Simulation summary

Calculations on O on N's site with added H near the interface of Al2SiO5 on GaN(0001) (Al$_{2}$SiO$_{5}$/GaN interface 1, gallium-polar (0001) orientation of the GaN, 4.1 Å into the GaN) with TASK (remark: one site in one model; shallow levels aren't counted; its depth differs with its charge) yield a stable charge state at the VBM of GaN of 2 e and a q (E$_{F}$ at GaN CBM) of 0.00 e.
With TASK, we obtain for interstitial O near the interface of Al2O3 on GaN(0001) (0.0 Å into the GaN from interface 2, the N face, (000-1), of GaN against Al2O3, bonded to 3 Ga at charge +2, bonded to 3 Al at charge -2) (remark: one site in one model; shallow levels aren't counted; includes a wider rearrangement of the stack; the defect moves or rebonds away from this site; its depth differs with its charge) a stable charge state at the VBM of GaN of 2 e and a q (E$_{F}$ at GaN CBM) of -2 e.
With r2SCAN, we obtain for Si on Ga's site with added H near the interface of Si3N4 on the polar faces of GaN (Si$_{3}$N$_{4}$/GaN interface 1, gallium-polar (0001) orientation of the GaN, 5.9 Å into the GaN) (remark: one site in one model; shallow levels aren't counted; the passivant doesn't stay bonded at the defect) a stable charge state at the VBM of GaN of 2 e and a q (E$_{F}$ at GaN CBM) of 0.00 e.
With HISS, we obtain for an N vacancy with added H near the interface of SiO2 on the polar faces of GaN (3.9 Å into the GaN from interface 1, the Ga face, (0001), of GaN against SiO2) (remark: one site in one model; shallow levels aren't counted; the passivant doesn't stay bonded at the defect) a stable charge state at the VBM of GaN of 2 e and a q (E$_{F}$ at GaN CBM) of 0.00 e.